DFT results

1. the reactant complex of the gas-phase ligand exchange MoO2F2 + Al(CH3)2Cl → MoO2ClF + Al(CH3)2F, singlet: PW6B95-D3(BJ)//ωB97X-D3(BJ) (remark: not checked against measurements) H(298 K) − ΣH(free reactants, 298 K) -94.5 kJ mol⁻¹